Compound	Symmetry	Case	Theory	Remark	Result
trigonal Mo3VS3Se5	P3m1, #156	titanium on the molybdenum site (site 1 of 3), 1 of 9 replaced	HSE03	doubtful	total spin magnetic moment of the cell 3.212 μB
YHo2Cs3Se6	C2/m	-	GGA-PBEsol	not the ground state	average volume per atom 31.2 A^3/atom
monoclinic ordered Ba0.5Sr1.5Zn	C2/m, #12	-	r²SCAN	-	mean density of states in a window of roughly ±0.4 eV centred on E_F 1.133 states/eV per atom
hexagonal NbMo3C2N2	P-6m2, #187	neutral missing molybdenum atom (next to 6 C), pure-element reservoirs, 32-atom supercell	mBEEF	doubtful: it includes the strain energy of another functional's geometry	energy of formation 5.94 eV
orthorhombic Ca2AgGa5	Cmcm, #63	-	HSE	-	calculated band gap 0.00 eV
monoclinic CuGe2P3	Cc, #9	neutral germanium antisite on the phosphorus site (site 2 of 3), 36-atom supercell	r²SCAN	-	average nearest-neighbor outward relaxation at the defect site 0.051 Å; largest host-atom relaxation distance 0.211 Å
CsLiTeCl6	P312	-	HSE	-	average volume per atom 33.9 A^3/atom
hexagonal BaCu2Al	P6_3/mmc, #194	-	HSE	doubtful: it includes the strain energy of another functional's geometry	ΔE_f -0.21 eV/atom
triclinic In2Al2AsSb3	P1, #1	neutral missing aluminum atom (next to 2 As and 2 Sb), 32-atom supercell	r²SCAN	-	calculated maximum gap around the Fermi energy 0.907 eV; calculated energy of the lowest unoccupied state relative to the highest occupied state 0.000 eV
tetragonal Sc5Sb4Te	I4/m, #87	(001)-oriented surface, t_film = 11.6 Å	GGA-PBEsol	-	surface energy per unit area 0.58 J m⁻²
orthorhombic Nb2Ni2GeSi	Pmc2_1, #26	(010)-oriented surface, t_film = 14.2 Å	vdW-DF-cx	-	WF 3.95 eV
triclinic Nb4Ru5Ir	P-1, #2	(001)-oriented surface, t_film = 12.2 Å	r²SCAN	-	average nearest-neighbour interatomic distance 2.604 Å; film thickness t from the outermost nuclear positions 10.65 Å; smallest interatomic separation 2.539 Å